Simulation summary

1. amorphous InGaZnO_x (In/Ga/Zn molar ratio 1/3/6), O atom (bonded to 4 Zn; 2.82 Å from the defect) at interstitial H (charge -1; as H on metal; nearest metals Zn at 1.6 Å, Zn at 1.7 Å, Zn at 2.8 Å, Zn at 2.8 Å and Ga at 2.9 Å): r²SCAN (remark: such values missed their lab check; a learned potential made the glass; usually not the lowest form at this charge; includes a lasting rearrangement of the glass) ¹⁷O quadrupolar coupling constant C_Q 3.77 MHz, ηQ 0.17
2. amorphous In-Ga oxide (In:Ga = 1:5), O atom (bonded to 3 Ga; 2.68 Å from the defect) at an O vacancy with one H 2.9 Å away (charge -1; as H on metal; the missing O was bonded to 4 Ga; the metals nearest to the vacant site are Ga at 1.4 Å, Ga at 1.5 Å, Ga at 2.4 Å, Ga at 3.5 Å and Ga at 3.8 Å): LAK on r2SCAN geometries (remark: such values missed their lab check; a learned potential made the glass; metals trap two of the electrons, and in HSE06 such forms are almost never as stable as charge +1) ¹⁷O quadrupolar coupling constant C_Q 5.13 MHz
3. a-InGaO (In:Ga = 1:1), O atom (bonded to 1 In and 2 Ga; 3.99 Å from the defect) at interstitial H (charge +1; as a hydroxyl; nearest metals In at 2.4 Å, Ga at 2.4 Å, Ga at 2.5 Å, In at 2.6 Å and In at 3.8 Å): LAK on r2SCAN geometries (remark: such values missed their lab check; a learned potential made the glass) ¹⁷O quadrupolar coupling constant C_Q 5.69 MHz
4. amorphous In-Ga-Zn oxide (In:Ga:Zn = 2:3:1), O atom (bonded to 2 In and 1 Ga; to 3 In without the defect; 3.53 Å from the defect) at interstitial H (charge -1; as a hydroxyl; nearest metals Zn at 2.2 Å, In at 2.4 Å, In at 2.6 Å, In at 2.8 Å and Ga at 3.3 Å): r²SCAN (remark: such values missed their lab check; a learned potential made the glass; metals trap two of the electrons, and in HSE06 such forms are almost never as stable as charge +1) ¹⁷O quadrupolar coupling constant C_Q 4.62 MHz, ηQ 0.66
5. a-GaZnO (Ga:Zn = 5:1), O atom (bonded to 3 Ga; to 3 Ga and 1 Zn without the defect; 2.03 Å from the defect) at an O vacancy (charge 0; the missing O was bonded to 3 Ga; nearest metals Ga at 1.5 Å, Ga at 1.7 Å, Ga at 2.4 Å, Ga at 3.1 Å and Ga at 3.4 Å): LAK on r2SCAN geometries (remark: such values missed their lab check; a learned potential made the glass) ¹⁷O quadrupolar coupling constant C_Q 5.10 MHz
6. amorphous InGaZnO_x (In/Ga/Zn molar ratio 3/1/2), O atom (bonded to 4 In and 1 Zn; to 3 In and 1 Zn without the defect; 3.17 Å from the defect) at an O vacancy (charge +2; the missing O was bonded to 4 In; nearest metals In at 2.3 Å, In at 2.4 Å, In at 2.5 Å, In at 2.6 Å and Ga at 3.5 Å): r²SCAN (remark: such values missed their lab check; a learned potential made the glass) ¹⁷O quadrupolar coupling constant C_Q -1.89 MHz, ηQ 0.68
7. amorphous InGaZnO_x (In/Ga/Zn molar ratio 3/1/1), O atom (bonded to 4 In; 3.05 Å from the defect) at interstitial H (charge +1; as a hydroxyl; nearest metals In at 2.6 Å, In at 2.6 Å, In at 2.6 Å, Ga at 2.7 Å and In at 2.8 Å): LAK on r2SCAN geometries (remark: such values missed their lab check; a learned potential made the glass; includes a lasting rearrangement of the glass) ¹⁷O quadrupolar coupling constant C_Q 1.85 MHz
8. a-InGaO (In:Ga = 1:2), O atom (bonded to 1 In and 2 Ga; 3.61 Å from the defect) at interstitial H (charge -1; as H on metal; nearest metals In at 1.9 Å, In at 2.0 Å, Ga at 3.2 Å, Ga at 3.2 Å and In at 3.5 Å): HSE06 on r2SCAN geometries (remark: such values missed their lab check; a learned potential made the glass; usually not the lowest form at this charge; includes a lasting rearrangement of the glass) ¹⁷O quadrupolar coupling constant C_Q 5.56 MHz
9. a-InZnO (In:Zn = 1:3), O atom (bonded to 1 In and 3 Zn; 2.49 Å from the defect) at an O vacancy holding one H (charge -1; as H on metal; the missing O was bonded to 2 In and 2 Zn; nearest metals Zn at 1.9 Å, In at 1.9 Å, Zn at 2.1 Å, In at 2.4 Å and Zn at 2.7 Å): LAK on r2SCAN geometries (remark: such values missed their lab check; a learned potential made the glass; it may ionize in a larger cell; metals trap two of the electrons, and in HSE06 such forms are almost never as stable as charge +1; the sign means little, as η is near 1) ¹⁷O quadrupolar coupling constant C_Q 1.13 MHz
10. a-InZnO (In:Zn = 1:2), O atom (bonded to 1 In and 3 Zn; 2.90 Å from the defect) at interstitial H (charge +1; as a hydroxyl; nearest metals Zn at 2.5 Å, Zn at 2.6 Å, Zn at 2.6 Å, Zn at 2.7 Å and Zn at 2.9 Å): r²SCAN (remark: such values missed their lab check; a learned potential made the glass) ¹⁷O quadrupolar coupling constant C_Q -2.20 MHz, ηQ 0.32
11. amorphous InGaZnO_x (In/Ga/Zn molar ratio 5/1/6), O atom (bonded to 2 In and 2 Zn; to 1 In and 2 Zn without the defect; 3.12 Å from the defect) at an O vacancy with one H 2.7 Å away (charge -1; as H on metal; the missing O was bonded to 1 In, 1 Ga and 1 Zn; the metals nearest to the vacant site are Ga at 1.6 Å, Zn at 1.7 Å, In at 2.3 Å, Zn at 3.2 Å and Zn at 3.7 Å): HSE06 on r2SCAN geometries (remark: such values missed their lab check; a learned potential made the glass; it may ionize in a larger cell; metals trap two of the electrons, and in HSE06 such forms are almost never as stable as charge +1) ¹⁷O quadrupolar coupling constant C_Q 3.09 MHz
12. amorphous Ga-Zn oxide (Ga:Zn = 2:1), O atom (bonded to 3 Ga; 2.99 Å from the defect) at an O vacancy (charge 0; the missing O was bonded to 2 Ga and 1 Zn; nearest metals Ga at 1.4 Å, Ga at 1.7 Å, Zn at 2.1 Å, Ga at 3.5 Å and Ga at 3.8 Å): HSE06 on r2SCAN geometries (remark: such values missed their lab check; a learned potential made the glass) ¹⁷O quadrupolar coupling constant C_Q 4.88 MHz
13. a-GaZnO (Ga:Zn = 1:2), O atom (bonded to 4 Zn at 1.95 to 2.00 Å), undefected host, quenched structure no. 5: LAK on r2SCAN geometries (remark: such values missed their lab check; a learned potential made the glass) ¹⁷O quadrupolar coupling constant C_Q -1.24 MHz
14. a-InZnO (In:Zn = 2:1), O atom (bonded to 3 In; to 4 In without the defect; 3.48 Å from the defect) at an O vacancy holding one H (charge -1; as H on metal; the missing O was bonded to 2 In and 1 Zn; nearest metals In at 1.4 Å, In at 2.0 Å, Zn at 3.1 Å, Zn at 3.2 Å and In at 3.7 Å): HSE06 on r2SCAN geometries (remark: such values missed their lab check; a learned potential made the glass; metals trap two of the electrons, and in HSE06 such forms are almost never as stable as charge +1; includes a lasting rearrangement of the glass) ¹⁷O quadrupolar coupling constant C_Q 5.52 MHz
15. amorphous InGaZnO_x (In/Ga/Zn molar ratio 3/2/1), O atom (bonded to 2 In and 1 Zn; 2.38 Å from the defect) at an O vacancy (charge +2; the missing O was bonded to 1 Ga and 3 Zn; nearest metals Zn at 2.4 Å, Zn at 2.5 Å, Zn at 2.6 Å, Ga at 2.7 Å and In at 3.1 Å): LAK on r2SCAN geometries (remark: such values missed their lab check; a learned potential made the glass) ¹⁷O quadrupolar coupling constant C_Q 4.87 MHz
16. amorphous InGaZnO_x (In/Ga/Zn molar ratio 1/4/1), O atom (bonded to 3 Ga; 2.99 Å from the defect) at interstitial H (charge -1; as H on metal; nearest metals Ga at 1.6 Å, Zn at 2.7 Å, Ga at 3.1 Å, Ga at 3.2 Å and Zn at 3.3 Å): r²SCAN (remark: such values missed their lab check; a learned potential made the glass; usually not the lowest form at this charge) ¹⁷O quadrupolar coupling constant C_Q 4.94 MHz, ηQ 0.63
17. amorphous In-Ga-Zn oxide (In:Ga:Zn = 2:1:2), O atom (bonded to 3 In; 2.63 Å from the defect) at interstitial H (charge -1; as H on metal; nearest metals Zn at 1.6 Å, In at 2.1 Å, In at 2.6 Å, In at 3.0 Å and In at 3.4 Å): LAK on r2SCAN geometries (remark: such values missed their lab check; a learned potential made the glass; usually not the lowest form at this charge) ¹⁷O quadrupolar coupling constant C_Q 4.59 MHz
18. a-GaZnO (Ga:Zn = 1:5), O atom (neighbours Ga at 1.84 Å (which has 4 O), Ga at 1.88 Å (4 O), Ga at 1.97 Å (3 O); 3.52 Å from the defect) at an O vacancy (charge 0; the missing O was bonded to 1 Ga and 3 Zn; nearest metals Ga at 1.6 Å, Zn at 1.7 Å, Zn at 2.6 Å, Zn at 2.8 Å and Ga at 3.2 Å): HSE06 on r2SCAN geometries (remark: such values missed their lab check; a learned potential made the glass) ¹⁷O quadrupolar coupling constant C_Q 4.75 MHz, ηQ 0.31
19. a-InGaO (In:Ga = 3:1), O atom (bonded to 1 In and 2 Ga; 2.48 Å from the defect) at an O vacancy holding one H (charge -1; as H on metal; the missing O was bonded to 3 In and 1 Ga; nearest metals In at 1.9 Å, In at 2.0 Å, Ga at 2.1 Å, In at 2.7 Å and Ga at 3.7 Å): r²SCAN (remark: such values missed their lab check; a learned potential made the glass; it may ionize in a larger cell; metals trap two of the electrons, and in HSE06 such forms are almost never as stable as charge +1) ¹⁷O quadrupolar coupling constant C_Q 5.21 MHz, ηQ 0.37
20. amorphous InGaZnO_x (In/Ga/Zn molar ratio 1/3/2), O atom (bonded to 1 In, 1 Ga and 2 Zn at 1.95 to 2.13 Å), undefected host, quenched structure no. 8: r2SCAN with semicore states (remark: such values missed their lab check; a learned potential made the glass) ¹⁷O quadrupolar coupling constant C_Q 2.61 MHz
21. amorphous InGaZnO_x (In/Ga/Zn molar ratio 10/1/1), O atom (bonded to 4 In; 3.78 Å from the defect) at two interstitial H from a split H2 (charge 0; as one H on metal and a hydroxyl; the metals nearest to either H are In at 1.9 Å, In at 2.0 Å, In at 2.5 Å, In at 2.6 Å and In at 2.7 Å): r²SCAN (remark: such values missed their lab check; a learned potential made the glass) ¹⁷O quadrupolar coupling constant C_Q 2.54 MHz, ηQ 0.24
22. glassy Ga2O3, O atom (bonded to 4 Ga; 3.04 Å from the defect) at interstitial H (charge +1; as a hydroxyl; nearest metals Ga at 2.4 Å, Ga at 2.5 Å, Ga at 2.5 Å, Ga at 2.6 Å and Ga at 3.0 Å): LAK on r2SCAN geometries (remark: such values missed their lab check; a learned potential made the glass) ¹⁷O quadrupolar coupling constant C_Q -3.53 MHz
23. amorphous InGaZnO_x (In/Ga/Zn molar ratio 2/1/3), O atom (bonded to 3 In and 1 Zn; 3.27 Å from the defect) at interstitial H (charge -1; as a hydroxyl; nearest metals Zn at 2.6 Å, Zn at 2.6 Å, In at 2.6 Å, In at 2.8 Å and In at 2.8 Å): LAK on r2SCAN geometries (remark: such values missed their lab check; a learned potential made the glass; it may ionize in a larger cell; metals trap two of the electrons, and in HSE06 such forms are almost never as stable as charge +1; includes a lasting rearrangement of the glass) ¹⁷O quadrupolar coupling constant C_Q 2.93 MHz
24. a-GaZnO (Ga:Zn = 1:1), O atom (bonded to 1 Ga and 3 Zn at 1.91 to 2.02 Å), undefected host, quenched structure no. 8: r2SCAN with semicore states (remark: such values missed their lab check; a learned potential made the glass) ¹⁷O quadrupolar coupling constant C_Q -2.51 MHz
25. amorphous In2O3, O atom (bonded to 4 In; 2.70 Å from the defect) at interstitial H (charge +1; as a hydroxyl; nearest metals In at 2.6 Å, In at 2.6 Å, In at 2.6 Å, In at 2.7 Å and In at 2.8 Å): HSE06 on r2SCAN geometries (remark: such values missed their lab check; a learned potential made the glass) ¹⁷O quadrupolar coupling constant C_Q 1.94 MHz
26. a-InGaO (In:Ga = 2:1), O atom (bonded to 3 In; 2.85 Å from the defect) at an O vacancy (charge 0; the missing O was bonded to 2 In and 2 Ga; nearest metals In at 1.8 Å, Ga at 1.8 Å, In at 2.1 Å, Ga at 2.3 Å and Ga at 3.7 Å): r²SCAN (remark: such values missed their lab check; a learned potential made the glass) ¹⁷O quadrupolar coupling constant C_Q 4.98 MHz, ηQ 0.14
27. amorphous In-Ga-Zn oxide (In:Ga:Zn = 4:1:1), O atom (bonded to 1 In and 2 Zn; 2.92 Å from the defect) at an O vacancy (charge +2; the missing O was bonded to 2 In and 1 Ga; nearest metals In at 2.3 Å, Ga at 2.6 Å, In at 2.8 Å, Zn at 3.0 Å and In at 3.8 Å): HSE06 on r2SCAN geometries (remark: such values missed their lab check; a learned potential made the glass) ¹⁷O quadrupolar coupling constant C_Q 5.02 MHz
28. amorphous InGaZnO4 (cooled at 3 K/ps), O atom (bonded to 1 In, 2 Ga and 1 Zn; 2.49 Å from the defect) at an O vacancy holding one H (charge -1; as H on metal; the missing O was bonded to 1 In, 1 Ga and 2 Zn; nearest metals Zn at 1.3 Å, Ga at 1.9 Å, Zn at 1.9 Å, In at 2.6 Å and Ga at 3.2 Å): r²SCAN (remark: such values missed their lab check; a learned potential made the glass; it may ionize in a larger cell; metals trap two of the electrons, and in HSE06 such forms are almost never as stable as charge +1) ¹⁷O quadrupolar coupling constant C_Q 4.02 MHz, ηQ 0.51
29. a-InZnO (In:Zn = 1:5), O atom (bonded to 4 Zn; 3.41 Å from the defect) (the lower in coupling of 2 such) at interstitial H (charge +1; as a hydroxyl; nearest metals Zn at 2.2 Å, Zn at 2.4 Å, Zn at 2.6 Å, Zn at 2.7 Å and In at 2.8 Å): HSE06 on r2SCAN geometries (remark: such values missed their lab check; a learned potential made the glass) ¹⁷O quadrupolar coupling constant C_Q -0.99 MHz
30. a-InZnO (In:Zn = 1:1), O atom (bonded to 3 In and 1 Zn at 1.93 to 2.62 Å), undefected host, quenched structure no. 7: r2SCAN with semicore states (remark: such values missed their lab check; a learned potential made the glass) ¹⁷O quadrupolar coupling constant C_Q -3.15 MHz
31. amorphous InGaZnO_x (In/Ga/Zn molar ratio 1/1/4), O atom (bonded to 1 In, 1 Ga and 1 Zn; 3.31 Å from the defect) at an O vacancy holding two H (charge +2; as one H on metal and a hydroxyl; the missing O was bonded to 2 In and 2 Zn; nearest metals In at 1.9 Å, Zn at 2.1 Å, Zn at 2.2 Å, Ga at 3.1 Å and In at 3.2 Å): HSE06 on r2SCAN geometries (remark: such values missed their lab check; a learned potential made the glass) ¹⁷O quadrupolar coupling constant C_Q 2.65 MHz
32. amorphous In-Ga-Zn oxide (In:Ga:Zn = 2:1:1), O atom (bonded to 4 In; 3.11 Å from the defect) at an O vacancy with one H 2.6 Å away (charge -1; as H on metal; the missing O was bonded to 3 In; the metals nearest to the vacant site are In at 1.7 Å, In at 1.8 Å, In at 2.3 Å, In at 3.1 Å and Ga at 3.4 Å): HSE06 on r2SCAN geometries (remark: such values missed their lab check; a learned potential made the glass; it may ionize in a larger cell; metals trap two of the electrons, and in HSE06 such forms are almost never as stable as charge +1) ¹⁷O quadrupolar coupling constant C_Q 2.99 MHz